DFT results

Ti$_{3}$Nb$_{2}$B$_{6}$ in Cmmm
functional: r2SCAN
resistivity × MFP, worst axis: 27.2 ×10⁻¹⁶ Ω m²